Simulation summary

Zr2HfNbSe8 (C2/m) | rVV10 | density of states within about 0.4 eV of the Fermi energy 0.372 states/eV per atom
ZrRu2In (Fm-3m) | PET-OMat-S (machine-learned potential) (remark: without LO-TO splitting) | highest phonon wavenumber at q = 0 (without LO–TO splitting) 182 cm⁻¹
Ti2MoRu (P4/mmm) | HSE06 hybrid DFT | theoretical bandgap 0.00 eV
K2NbRuO6 (Fm-3m, cubic) | BLYP | density of states within about 0.2 eV of the Fermi energy 0.539 states/eV per atom
SrCa2In2As4 (C2/m, monoclinic) | HSE06 hybrid DFT | formation enthalpy -0.92 eV per atom
Ga2TaBiO8 (Cmmm, orthorhombic) | HSE06 hybrid DFT | theoretical minimum direct band gap 1.762 eV
Zr4LiCu (Cmmm, orthorhombic) | SCAN+rVV10 (remark: doubtful: it includes the strain energy of another functional's geometry) | formation enthalpy -0.02 eV per atom
ZrInAl2 (I-4m2, tetragonal) | SCAN | theoretical bandgap 0.00 eV
Sn3Ge11 (R3m, rhombohedral) | PET-OMAD-S (machine-learned potential) | isotropic shear modulus μ (Hill approximation) 29.38 GPa | E_VRH 74.98 GPa | stiffness matrix element C11 98.55 GPa | stiffness matrix element C12 35.09 GPa | stiffness matrix element C13 31.68 GPa | stiffness matrix element C33 108.3 GPa
PbZn3Se2Te2 (Amm2) | PET-OMAD-S (machine-learned potential) | mean atomic volume 27.4 Å^3/atom
VPt5 (Cmmm) | MS-B86bl | density of states within about 0.2 eV of the Fermi energy 1.081 states/eV per atom | spin polarization P close to the Fermi level 26.01 % | largest local spin magnetic moment μ_spin 1.277 μB
Mg3Mn2HgS6 (P3m1, trigonal) | HSE06 hybrid DFT (remark: not the ground state) | largest local spin magnetic moment μ_spin 4.523 μB
MnFe2Ni (I4/mmm, tetragonal) | HSE12s | net magnetic moment μ 2.87 μB per atom
Ag2SnSeTe2 (Cmc2_1, orthorhombic) | r2SCAN meta-GGA | a 13.54 Å | b-axis length 7.692 Å | c lattice constant 7.286 Å | ρ 5.850 g cm⁻³ | mean nearest-neighbour distance 2.686 Å
Cu2HgSnSe3Te (Cm, monoclinic), -1.5% biaxial strain in the (010) plane | r2SCAN meta-GGA | theoretical bandgap 0.00 eV
Ba2CN2BrCl (Cm, monoclinic) | SG4 | formation enthalpy -1.51 eV per atom
BaNbNiAs2 (I-4m2, tetragonal) | r2SCAN meta-GGA | density of states within about 0.2 eV of the Fermi energy 0.734 states/eV per atom | ħω_p (directional average) 2.448 eV | bare in-plane plasma frequency ωp,ab 2.675 eV | unscreened plasma frequency along c 1.914 eV | orientation-averaged ρλ product 21.40 10⁻¹⁶ Ω m² | in-plane ρλ product 18.57 10⁻¹⁶ Ω m²
ZrTiPd (P4/nmm, tetragonal), -0.8% biaxial strain in the (001) plane | optPBE-vdW | mean atomic volume 18.2 Å^3/atom
GaAl3As4 (P-4m2, tetragonal) | r2SCAN meta-GGA | mean atomic volume 22.9 Å^3/atom
TlAsF6 (R-3, rhombohedral) | HSE06 hybrid DFT | theoretical minimum direct band gap 6.823 eV
Sc2ZrGaC (P4/mmm, tetragonal) | SCAN+rVV10 | mean atomic volume 17.8 Å^3/atom
Zr3Hg (Pm-3n, cubic) | DFT (PBEsol) | Voigt-Reuss-Hill Poisson ratio ν_VRH 0.263 | longitudinal acoustic velocity (polycrystalline average) 4.671 km s⁻¹ | polycrystalline transverse sound velocity 2.650 km s⁻¹ | ΘD (elastic) 318.0 K
NaMgP (P4/nmm, tetragonal) | optB88-vdW | mean atomic volume 21.5 Å^3/atom
antiperovskite Mg3NBi | DSH | theoretical minimum direct band gap 1.245 eV
BaRu2O6 (P-31m, trigonal) | DFT (PBEsol) | formation enthalpy -1.57 eV per atom
Na2ZnO2 (Ibam, orthorhombic) | r2SCAN meta-GGA | mean atomic volume 13.1 Å^3/atom
In4As2NP (Cm, monoclinic) | N12 | ω_max(Γ) of the simulation cell 447.7 cm⁻¹ | E_mix (ref. In4N3P and In4As3P, both Cm) 86.29 meV per atom
Ta5W (P-3m1, trigonal) | HSE06 hybrid DFT | mean atomic volume 17.7 Å^3/atom
LiYSe2 (P4/mmm, tetragonal) | PET-OMat-S (machine-learned potential) | formation enthalpy -1.63 eV per atom
Rb3SeF (Pm-3m) | HSE06 hybrid DFT | theoretical minimum direct band gap 2.863 eV
In5AlAs3Bi3 (P3m1, trigonal), on the lattice of In5AlAs3Sb3 | PET-MAD-S 1.6 (machine-learned potential) | lowest optical-branch frequency at the BZ center (negative for an imaginary mode) 20.53 cm⁻¹
Ba4Tl3InAs4 (Cm, monoclinic) | DFT (PBEsol) | K0 36 GPa